Calculated properties

crystal	space group	case	functional	remark	result
COSe	R3m	+3% equibiaxial strain in (10-10)	LDA	doubtful	harmonic mean of the directional hole effective masses 1.892 m_0
InAl3As3P	Amm2	+4.5% shear strain between [100] and [001]	mTASK	-	strong-absorption onset (α = 10 μm⁻¹) 3.596 eV; reflectance (589 nm) 22.01 %; n(589 nm) 2.767; Im(ñ) at 589 nm 0.000; n(193 nm) 2.269; Im(ñ) at 193 nm 2.743
Cu-Fe compound Cu5Fe	Cmmm	-	PET-OMat-S (machine-learned potential)	-	shear modulus (VRH average) 46.62 GPa; VRH Young's modulus 125.9 GPa; polycrystalline Poisson's ratio ν (Hill average) 0.351; longitudinal sound velocity v_l (polycrystalline) 4.826 km s⁻¹; polycrystalline shear wave velocity 2.314 km s⁻¹; θ_D from the mean sound velocity 339.6 K
Co-Ni compound CoNi	P4/nmm	-	HISS	-	calculated electronic band gap 0.00 eV
tantalum niobium molybdenum carbide TaNb6MoC4	P3m1	-	LDA	doubtful: it includes the strain energy of another functional's geometry	ΔH_f -0.49 eV/atom
ordered LaSi0.25Ge0.75	Cm	-	SevenNet-l3i5 (machine-learned potential)	-	volume 26.9 Å³/atom
PbGe4O9	C2	+1.2% uniaxial strain along [100]	HSEsol	-	calculated electronic band gap 5.21 eV
YIn3N4	Pm-3m	on the lattice of ScIn3N4	r2SCAN	-	mean nearest-neighbor separation 2.315 angstrom; ⟨d⟩ from the Y site to its 6 NNs 2.315 angstrom
iron tungsten phosphide FeWP2	P-6m2	-	LAK	doubtful: it includes the strain energy of another functional's geometry	total-energy difference E − E(ordered P63/mmc) 67.97 meV atom⁻¹
TaMnPd6	P4/mmm	-	r2SCAN	-	wavenumber of the lowest-lying optical phonon at the Brillouin zone centre (negative if imaginary) 105.4 cm⁻¹
cesium rubidium thallium iodide Cs2RbTl3I6	C2/m	-1.2% equibiaxial strain in (001)	HSE06	-	calculated direct band gap 3.931 eV; strain-induced change in total energy 0.574 meV atom⁻¹; mean in-plane stress (negative in compression) -0.153 GPa
La-Lu-Ru-Ni compound LaLu5Ru4Ni2	I4/mmm	-	r2SCAN	-	mass density 11.42 g/cc; mean nearest-neighbor separation 2.862 angstrom; a-axis length 4.743 angstrom; c 19.85 angstrom; ⟨d⟩ from the La site to its 14 NNs 3.130 angstrom
sodium calcium bismuth oxide NaCa2BiO5	Immm	-	PBEsol	-	electron effective mass 0.54 m_0
Sc2NbB6	P6/mmm	-	WC	-	calculated electronic band gap 0.00 eV
ZnAu2GeS2Se2	Fmm2	-	r2SCAN	-	DOS within ~0.2 eV of E_F 0.039 states/eV per atom
magnesium mercury zinc selenide MgHg2Zn2Se5	C2221	-	SOGGA	doubtful: the gap is so narrow that the bands may be inverted	electron effective mass 0.04 m_0